Task: estimate the r2SCAN with spin-orbit coupling result for Cs3NbCl8 in P63mc.
Answer: spin splitting at the conduction edge in r2SCAN 0.000 meV, linear coefficient of the conduction edge's spin splitting in r2SCAN 0.00 eV Å, share of Rashba's pattern in the conduction edge's spins in r2SCAN 0.00 % and valley splitting of the valence edge in r2SCAN 0.000 meV